Calculated properties

Crystal & Symmetry & Case & Method & Remark & Result \\
\hline
amorphous phase of In-Ga-Zn-O with 4:1:1 cation stoichiometry & - & O atom (neighbours In at 2.03 Å (which has 5 O), In at 2.09 Å (5 O), In at 2.19 Å (6 O); 2.68 Å from the defect) at an O vacancy (charge +2; the missing O was bonded to 3 In and 1 Ga; nearest metals Ga at 2.1 Å, In at 2.5 Å, In at 2.5 Å, In at 2.6 Å and Zn at 2.8 Å) & r²SCAN ΔSCF & not checked against measurements; a learned potential made the glass; without the cell's charged background, about 0.2 eV higher per unit of positive charge & ΔBE(O 1s) relative to the O mean in the defect-free film -0.13 eV \\
monoclinic IGZO & P2/m & complex formed by an O interstitial and substitutional Mg on the Zn site (O$_{i}$–Mg$_{Zn}$), Ga and Zn ordered in rows, charge +2, atom: O with 2 O at 1.46 to 1.51 Å, 1 In at 2.29 Å and 1 Mg at 2.39 Å, part of the defect & HSE06 ΔSCF on r²SCAN geometries & such values missed their lab check & O 1s core-level binding energy shift relative to the average over O sites in the perfect crystal 5.74 eV \\
bare Pt(111) & - & O atom (in Cl2MoO; bonded to Mo) of the adsorbed product of the step MoO2Cl2 → MoOCl2* + O*, coverage 0.94 per nm² & r²SCAN ΔSCF on r²SCAN+rVV10 geometries & not checked against measurements; the program warned about the relaxation's electronic state; the product may have lower forms & O 1s core-level shift (CLS) from O bound to Mo in gas-phase MoO$_{2}$Cl$_{2}$ after conversion to the vacuum scale by adding the adsorbate-free surface's work function -2.50 eV; initial-state part of BE(O 1s) + Φ(adsorbate-free surface) − BE(1s of Mo-bonded O in MoO$_{2}$Cl$_{2}$ gas) 0.47 eV; O 1s BE shift due to final-state effects, referenced to O bound to Mo in MoO$_{2}$Cl$_{2}$ vapor (WF of the adsorbate-free surface added to the BE) -2.97 eV \\
amorphous In-Zn-O with In:Zn = 1:1 & - & O atom (of those within 4 Å) whose 1s level changes most at an O vacancy holding one H (charge -1; with two electrons trapped on metals) & HSE06 ΔSCF on r²SCAN geometries & not checked against measurements; a learned potential made the glass; without the cell's charged background, about 0.2 eV higher per unit of positive charge; most sites may ionize in a larger cell; some sites aren't minima in HSE06; most sites are probably less stable than at charge +1 & mean O 1s binding energy of 5 sites minus that of all O atoms in the defect-free film -0.44 eV; ΔBE(O 1s) relative to the O mean in the defect-free film (min of 5 sites) -1.53 eV; ΔBE(O 1s) relative to the O mean in the defect-free film (max of 5 sites) 0.14 eV \\
quartz (silica) & P3$_{2}$21 & substitutional Y on the Si site (Y$_{Si}$), charge -1, atom: O with 1 Si at 1.57 Å and 1 Y at 2.09 Å, 2.1 Å from the defect & r²SCAN ΔSCF & such values missed their lab check & O 1s XPS chemical shift relative to the defect-free host -2.93 eV; initial-state contribution to the O 1s core-level shift relative to the perfect crystal -2.44 eV; final-state term of the O 1s CLS (referenced to the defect-free bulk) -0.49 eV \\
interface model of monoclinic HfO$_{2}$(001) on a-SiO$_{2}$ & - & O atom (bonded to 4 Hf at 2.13 to 2.26 Å; 3.3 Å from the defect's centre; 5.1 Å into the monoclinic HfO2 from the interface) at interstitial H (charge +1; 4.8 Å into the monoclinic HfO2 from the interface) in a stack & PBEsol ΔSCF on HSE06 geometries & atoms' shifts narrowly missed their lab check; one small model of the interface & ΔBE of O 1s (reference: mean line inside monoclinic HfO$_{2}$, defect absent) 0.42 eV; O 1s initial-state BE shift relative to the average for atoms inside pristine monoclinic HfO$_{2}$ 0.43 eV; final-state (screening) contribution to the O 1s binding-energy shift with respect to the mean peak position inside the monoclinic HfO$_{2}$ without the defect -0.01 eV \\
p(2×1)-O/Mo(110) (0.5 ML, threefold hollow) & - & O atom (bonded to C and Hf; one of 2 alike) of intact adsorbed Hf(OMe)4, coverage 0.89 × 10¹⁴ cm⁻² & RPBE ΔSCF on r²SCAN+rVV10 geometries & not checked against measurements; the hole is probably overscreened in this small cell & core-level O 1s binding-energy shift (relative to O bonded to C and Hf in gaseous Hf(OMe)4, after adding the adsorbate-free surface's work function) -0.50 eV \\
amorphous phase of In-Ga-Zn-O with 2:3:1 cation stoichiometry & - & O atom (neighbours Ga at 1.84 Å (which has 3 O), Ga at 1.89 Å (4 O), Ga at 2.04 Å (6 O); 2.95 Å from the defect) at an O vacancy holding one H (charge +1; as H on metal; the missing O was bonded to 1 In and 2 Ga; nearest metals Ga at 1.7 Å, In at 2.0 Å, Ga at 2.8 Å, Ga at 2.9 Å and Ga at 3.3 Å) & LAK ΔSCF on r²SCAN geometries & not checked against measurements; a learned potential made the glass; without the cell's charged background, about 0.2 eV higher per unit of positive charge & ΔBE(O 1s) relative to the O mean in the defect-free film 0.09 eV \\
amorphous HfO$_{2}$ with a surface OH density of 6.7 nm⁻² & - & O atom (bonded to C and Hf; accepting an H bond from O) of intact adsorbed Hf(OMe)4, coverage 0.84 × 10¹⁴ cm⁻² & PBEsol ΔSCF on r²SCAN+rVV10 geometries & not checked against measurements; one small patch, and a learned potential made the glass & O 1s core-level shift (CLS) from the O with bonded neighbors C and Hf in an isolated Hf(OMe)4 molecule -0.93 eV \\
TiN(111) slab capped by a complete O plane in place of the next N plane, with one O–H bond per three capping O atoms & - & O atom (bonded to N, and to Ti of the surface) of intact adsorbed NO, coverage 1.08 × 10¹⁴ cm⁻² & r²SCAN ΔSCF on r²SCAN+rVV10 geometries & not checked against measurements; an idealized termination; a bond of the surface opens & O 1s binding energy shift relative to O bonded to 2 H in gas-phase H$_{2}$O, with the work function of the adsorbate-free surface added -5.51 eV; initial-state (IS) shift of the O 1s core-electron binding energy from that of O attached to 2 H in gaseous H$_{2}$O, corrected by adding the adsorbate-free surface's work function -0.04 eV; relaxation contribution to the O 1s chemical shift relative to O bonded to 2 H in the free H$_{2}$O molecule, after addition of the adsorbate-free substrate's work function -5.47 eV \\
HfO$_{2}$/SiO$_{2}$ on a (001)-oriented silicon substrate & - & O atom (bonded to 2 Si at 1.61 to 1.64 Å with an angle of 125°; 2.4 Å into the amorphous SiO2 from the SiO2/HfO2 interface nearest the channel's lower face) in a stack & PBEsol ΔSCF on HSE06 geometries & atoms' shifts narrowly missed their lab check; one small model of the interface & O 1s binding energy shift with respect to the average peak position within the amorphous SiO$_{2}$ on the upper surface of the channel -0.24 eV; O 1s initial-state shift with respect to the average binding energy in the interior of the amorphous SiO$_{2}$ on top of the channel -0.27 eV; core-hole relaxation part of the O 1s chemical shift with respect to the interior average of the amorphous SiO$_{2}$ on the channel's upper surface 0.03 eV \\
bare Co(0001) & - & O atom (in ClMoO2; bonded to Mo, and to 3 Co of the surface) of reacted MoO2Cl2 (split into ClMoO2 (on Co) and Cl (on Co)), coverage 1.19 per nm² & RPBE ΔSCF on r²SCAN+rVV10 geometries & not checked against measurements; other products may be lower & O 1s core-level shift (CLS) from O bound to Mo in gas-phase MoO$_{2}$Cl$_{2}$ after conversion to the vacuum scale by adding the adsorbate-free surface's work function -2.92 eV \\
monoclinic HZO & Pc & complex formed by a H interstitial and the O vacancy (H$_{i}$–V$_{O}$), polar orthorhombic phase, Hf and Zr in alternate (001) planes, charge -1, on the O site with 2 Hf at 2.13 to 2.25 Å and 2 Zr at 2.13 to 2.26 Å, atom: O with 1 Hf at 2.10 Å and 2 Zr at 2.14 to 2.15 Å, 4.2 Å from the defect & HSE06 ΔSCF on r²SCAN geometries & such values missed their lab check & ΔE$_{B}$(O 1s) relative to the same site in the perfect lattice -0.44 eV; O 1s core-level binding energy shift relative to the average over O sites in the perfect crystal -0.68 eV \\
clean (010) face of orthorhombic NiSi (Pnma, shortest axis b) & - & O atom (in OH; bonded to H, and to Si of the surface; donating an H bond to O) of reacted EtCOOH (split into C3H5O (on Ni and Si) and OH (on Si)), coverage 0.89 × 10¹⁴ cm⁻² & PBEsol ΔSCF on r²SCAN+rVV10 geometries & not checked against measurements; the thin slab distorts; the surface is metastable, as it has a lower form; other products may be lower & core-level O 1s binding-energy shift (relative to O bonded to H and C in gaseous EtCOOH, after adding the adsorbate-free surface's work function) -4.00 eV \\
TaN(001)/a-SiO$_{2}$/TaN(001) stack with 4.0 extra O atoms per nm² & - & O atom (bonded to 2 Si at 1.64 to 1.66 Å with an angle of 134°; 5.3 Å into the amorphous SiO2 from the electrode's outer plane) in a stack & PBEsol ΔSCF on r²SCAN geometries & atoms' shifts narrowly missed their lab check; one small model of the interface; the shift's zero is unsure by a few tenths of an eV & O 1s XPS chemical shift referenced to the average binding energy of amorphous SiO$_{2}$ sites 3 to 5.5 Å from the metal -0.07 eV; initial-state component of the O 1s BE shift (vs. mean BE 3–5.5 Å from the metal in a-SiO$_{2}$) 0.07 eV; total minus initial-state O 1s core-level shift (both relative to the mean line in amorphous SiO$_{2}$ at 3 to 5.5 Å from the metal) -0.14 eV \\
monoclinic gallium(III) oxide & - & complex formed by substitutional N on the O site and substitutional C on the O site (N$_{O}$–C$_{O}$), charge +3, on the O site with 3 Ga at 1.84 to 1.94 Å, atom: O with 1 C at 1.38 Å and 2 Ga at 2.05 Å, 1.4 Å from the defect & PBEsol ΔSCF on r²SCAN geometries & such values missed their lab check & ΔE$_{B}$(O 1s) relative to the same site in the perfect lattice 2.77 eV; O 1s core-level binding energy shift relative to the average over O sites in the perfect crystal 2.55 eV \\
β-Si3N4 & P63/m & Si on N's site next to interstitial O, charge -3, on the N site with 3 Si at 1.73 to 1.74 Å, atom: O with 3 Si at 1.77 to 1.85 Å and 1 N at 2.23 Å, part of the defect & r²SCAN ΔSCF & such values missed their lab check & O 1s XPS chemical shift vs. O on the N site (q = +1) -5.28 eV; initial-state term of ΔE$_{B}$(O 1s) (reference: O on the N site, defect charge +1) -4.89 eV; final-state component of the O 1s CLS (vs. O_N with q = +1) -0.39 eV \\
β-Ga$_{2}$O$_{3}$($\bar{2}$01) capped with amorphous Al$_{2}$O$_{3}$ & - & mean line of the regular O atoms inside the amorphous Al2O3 in a stack & r²SCAN ΔSCF on HSE06 geometries & one small model of the interface; the glass has partly ordered; includes this model's interface dipole & O 1s XPS chemical shift from the mean line in the interior of the β-Ga$_{2}$O$_{3}$ layer 0.11 eV \\
amorphous phase of In-Ga-Zn-O with 5:1:3 cation stoichiometry & - & O atom (neighbours Zn at 1.99 Å (which has 4 O), In at 2.18 Å (6 O), In at 2.20 Å (5 O), In at 2.20 Å (5 O); 2.79 Å from the defect) at an O vacancy holding one H (charge +1; as H on metal; the missing O was bonded to 3 In and 1 Zn; nearest metals Zn at 1.8 Å, In at 2.2 Å, In at 2.3 Å, In at 2.5 Å and In at 3.6 Å) & r²SCAN ΔSCF & not checked against measurements; a learned potential made the glass; without the cell's charged background, about 0.2 eV higher per unit of positive charge & ΔBE(O 1s) relative to the O mean in the defect-free film -0.08 eV \\
monoclinic HfO2(010) between W(110) electrodes & - & O atom (bonded to 1 W at 1.97 Å and 2 Hf at 2.02 to 2.07 Å; 2.0 Å into the monoclinic HfO2(010) from the electrode's outer plane) in a stack & PBEsol ΔSCF on r²SCAN geometries & atoms' shifts narrowly missed their lab check; one small model of the interface; the shift's zero is unsure by a few tenths of an eV & O 1s binding energy shift relative to the average in monoclinic HfO$_{2}$(010) at 3 to 5.5 Å from the metal -0.34 eV; O 1s ΔBE (initial-state part, ref. mean BE in m-HfO$_{2}$(010) at 3–5.5 Å from the metal) 0.02 eV; contribution of final-state effects to the oxygen 1s core-level shift, measured from the mean line of atoms lying 3 to 5.5 Å from the metal in monoclinic HfO$_{2}$(010) -0.36 eV \\
TaN(001)/a-Al$_{2}$O$_{3}$/TaN(001) stack with 4.8 extra O atoms per nm² & - & added O atom (bonded to 4 Ta at 2.02 to 2.05 Å; 3.3 Å into the electrode from the electrode's outer plane) at interstitial O (3.3 Å into the electrode from the electrode's outer plane) in a stack & PBEsol ΔSCF on r²SCAN geometries & atoms' shifts narrowly missed their lab check; one small model of the interface; the stack has a lower, rebuilt form; includes a wider rearrangement of the stack; the shift's zero is unsure by a few tenths of an eV; includes this model's interface dipole & O 1s binding energy shift with respect to the average in defect-free amorphous Al$_{2}$O$_{3}$ at 3–5.5 Å from the metal -0.57 eV; initial-state component of the O 1s CLS vs. the mean line in defect-free a-Al$_{2}$O$_{3}$ at 3–5.5 Å from the metal 0.98 eV; O 1s ΔBE, final-state part (ref. mean line 3–5.5 Å from the metal in defect-free a-Al$_{2}$O$_{3}$) -1.55 eV \\
amorphous phase of In-Ga-Zn-O with 3:1:1 cation stoichiometry & - & O atom (neighbours Zn at 1.90 Å (which has 4 O), Zn at 1.91 Å (5 O), In at 2.01 Å (4 O); 1.8 Å from the defect) at an O vacancy holding one H (charge -1; as H on metal; the missing O was bonded to 2 In and 2 Zn; nearest metals Ga at 1.6 Å, In at 1.6 Å, Zn at 2.1 Å, Ga at 3.2 Å and Zn at 3.4 Å) & LAK ΔSCF on r²SCAN geometries & not checked against measurements; a learned potential made the glass; it may ionize in a larger cell; metals trap two of the electrons, and in HSE06 such forms are almost never as stable as charge +1; without the cell's charged background, about 0.2 eV higher per unit of positive charge & ΔBE(O 1s) relative to the O mean in the defect-free film -1.41 eV \\
4H-silicon carbide & - & complex formed by substitutional P on the C site and substitutional O on the C site (P$_{C}$–O$_{C}$), 4H polytype, charge +1, on the C site with 4 Si at 1.89 Å, atom: O with 2 Si at 1.68 to 1.69 Å, part of the defect & HSE06 ΔSCF on r²SCAN geometries & such values missed their lab check & O 1s XPS chemical shift vs. O on the C site (q = +2) -2.31 eV \\
amorphous Al2O3 on amorphous In3GaZn2O8 & - & O atom (bonded to 1 H at 1.00 Å, 1 Al at 2.04 Å and 2 In at 2.16 to 2.48 Å; bonded to the added H; 0.7 Å into the amorphous In3GaZn2O8 from the interface) at an O vacancy with added 2 H (charge +3; spin moment 1 μB; 1.9 Å into the amorphous In3GaZn2O8 from the interface) in a stack & HSE06 ΔSCF & atoms' shifts narrowly missed their lab check; one small model of the interface; the mean of any spin-split line; includes a wider rearrangement of the stack; the passivant doesn't stay bonded at the defect & O 1s core-level shift with respect to the mean binding energy in the interior of a-In$_{3}$GaZn$_{2}$O$_{8}$ without the defect 1.70 eV \\
amorphous In-Ga-Zn oxide (In:Ga:Zn = 5:1:6) & - & O atom (neighbours Zn at 1.91 Å (which has 4 O), In at 2.15 Å (5 O), In at 2.35 Å (6 O), In at 2.43 Å (6 O); 2.79 Å from the defect) at an O vacancy (charge +2; the missing O was bonded to 2 In and 2 Zn; nearest metals Zn at 1.9 Å, In at 2.2 Å, In at 2.3 Å, Zn at 2.6 Å and Ga at 3.2 Å) & HSE06 ΔSCF on r²SCAN geometries & not checked against measurements; a learned potential made the glass; without the cell's charged background, about 0.2 eV higher per unit of positive charge & ΔBE(O 1s) relative to the O mean in the defect-free film -0.28 eV \\
TiN(001)/a-ZrO$_{2}$/TiN(001) stack with 5.2 extra O atoms per nm² & - & O atom (bonded to 1 Ti at 1.87 Å and 2 Zr at 2.14 to 2.25 Å; 2.0 Å into the amorphous ZrO2 from the electrode's outer plane) in a stack & r²SCAN ΔSCF & atoms' shifts narrowly missed their lab check; one small model of the interface; the shift's zero is unsure by a few tenths of an eV & O 1s XPS chemical shift referenced to the average binding energy of amorphous ZrO$_{2}$ sites 3 to 5.5 Å from the metal 0.10 eV \\
amorphous SiO2 on amorphous InGaZnO4 (model 2) & - & O atom (bonded to 1 Ga at 1.89 Å, 2 Zn at 1.91 to 2.20 Å and 1 In at 2.09 Å; 2.9 Å into the amorphous InGaZnO4 from the interface) in a stack & r²SCAN ΔSCF on HSE06 geometries & atoms' shifts narrowly missed their lab check; one small model of the interface & ΔBE(O 1s) vs. the amorphous InGaZnO$_{4}$ interior mean 0.01 eV \\
bare Rh(111) & - & O atom (in CO; bonded to C) of the adsorbed product of the step Ru(dmbd)(CO)3 → Ru(dmbd)(CO)2* + CO* (dmbd = 2,3-dimethylbutadiene), coverage 1.01 per nm² & RPBE ΔSCF on r²SCAN+rVV10 geometries & not checked against measurements; the product may have lower forms & O 1s CLS after adding the surface's pre-adsorption work function (ref. O bonded to C in Ru(dmbd)(CO)$_{3}$ gas) -3.61 eV \\
orthorhombic Hf0.5Zr0.5O2 between W(001) electrodes with 6.0 more O per nm² & - & O atom (bonded to 2 Hf at 2.06 to 2.21 Å and 2 Zr at 2.22 to 2.66 Å; 2.1 Å from the defect's centre; 4.0 Å into the orthorhombic Hf0.5Zr0.5O2 from the electrode's outer plane that the polarization points away from) at an O vacancy (3.9 Å into the orthorhombic Hf0.5Zr0.5O2 from the electrode's outer plane that the polarization points away from) in a stack & r²SCAN ΔSCF & atoms' shifts narrowly missed their lab check; one small model of the interface; the stack has a lower, rebuilt form; includes a wider rearrangement of the stack & change in the same atom's O 1s binding energy on introducing the defect 0.51 eV \\
Ir(111) with one fcc-bound O atom per four top-layer Ir atoms (2×2 periodicity) & - & O atom (in OH; bonded to H, and to Ir of the surface; accepting an H bond from O) of reacted H2O2 (split into 2 × OH (on Ir)), coverage 0.98 × 10¹⁴ cm⁻² & PBEsol ΔSCF on r²SCAN+rVV10 geometries & not checked against measurements; other products may be lower & O 1s binding energy shift vs. O bound to H and O in gaseous H$_{2}$O$_{2}$, after adding the work function of the adsorbate-free surface -4.90 eV \\
amorphous In-Zn-O with In:Zn = 1:3 & - & O atom (neighbours Zn at 1.88 Å (which has 3 O), Zn at 1.94 Å (3 O), Zn at 1.94 Å (4 O), Zn at 2.07 Å (5 O); 2.75 Å from the defect) at an O vacancy holding one H (charge +1; as H on metal; the missing O was bonded to 2 In and 1 Zn; nearest metals Zn at 1.8 Å, In at 2.1 Å, Zn at 2.7 Å, In at 2.7 Å and Zn at 2.9 Å) & r²SCAN ΔSCF & not checked against measurements; a learned potential made the glass; includes a lasting rearrangement of the glass; without the cell's charged background, about 0.2 eV higher per unit of positive charge & ΔBE(O 1s) relative to the O mean in the defect-free film 0.38 eV \\
amorphous In-Ga-Zn oxide (In:Ga:Zn = 10:1:1) & - & O atom (neighbours In at 2.08 Å (which has 5 O), In at 2.11 Å (6 O), In at 2.16 Å (6 O)), defect-free, quenched sample 2 & HSE06 ΔSCF on r²SCAN geometries & not checked against measurements; a learned potential made the glass & ΔBE(O 1s) relative to the O mean in the defect-free film -0.68 eV \\